{"compound": "zinc-blende Si0.5Ge0.5", "system": "B interstitial, ordered alloy, total magnetic moment 0 μB for q = +1 and 1 μB for q = 0, metastable configuration for q = 0", "method": "r2SCAN", "remark": "one charge is never the lowest (negative U); from an extrapolated curve; such values missed their lab check", "Franck–Condon relaxation energy in charge state 0 after a vertical transition from charge state +1 [eV]": 0.10, "electron–phonon coupling strength (Huang–Rhys factor) in charge state 0, from the geometry of charge state +1": 6.4}
{"compound": "ruthenium (Ru)", "space_group": "#194", "system": "pair of substitutional manganese (replacing ruthenium) and interstitial carbon atoms, supercell, N_sites = 96", "method": "PBEsol on rescaled r2SCAN geometries", "remark": "not checked against measurements; the functionals find different magnetic states; only an order of magnitude, with no vibrational entropy", "log10 of the equilibrium association constant K = [XY]/([X][Y]) in dilute solution at 100 °C (pair and free-solute concentrations per host atom)": 6.1, "log10 of the equilibrium association constant K = [XY]/([X][Y]) in dilute solution at 400 °C (pair and free-solute concentrations per host atom)": 3.7}
{"compound": "a-Ta2O5 with 4.7 OH/nm²", "system": "reaction O-Ti(OiPr)3* + H2O → O-Ti(OH)(OiPr)2* + iPrOH (co-reactant's ligand exchange; following O-H* + Ti(OiPr)4 → O-Ti(OiPr)3* + iPrOH; the grafted Ti is bonded to two O and one OH of the surface), 1.27 nm² slab cell", "method": "r2SCAN+rVV10", "remark": "one patch of a glass that a learned potential made", "change in activation energy on including ZPE, with the adsorbed state as the initial state [eV]": -0.13, "ΔZPE of the transition state relative to the separated reactants [eV]": -0.01, "change in zero-point energy on adsorption, before reaction [eV]": 0.12, "change in zero-point energy from the separated reactants to the separated products [eV]": 0.07}
{"compound": "hafnium oxide (HfO2)", "space_group": "#29", "system": "H interstitial complexed with N on the O site, charge -1, spin 1/2, on the O site with 3 Hf at a mean 2.10 Å, about C1 symmetry, nucleus: O with 3 Hf at 2.02 to 2.18 Å, 3.59 Å from the atom with the most spin", "method": "HSE06", "remark": "this charge is never the stable one; the electron may be partly the host's own", "a_iso(¹⁷O) [MHz]": -23.1, "anisotropic part b of the ¹⁷O hyperfine interaction (A∥ = a_iso + 2b) [MHz]": -4.65, "eQV_zz/h at the ¹⁷O nucleus [MHz]": 1.87, "EFG asymmetry parameter η": 0.52, "Voronoi spin population of the atom [electrons]": 0.072, "atomic s spin population ρs (PAW sphere) [electrons]": 0.003}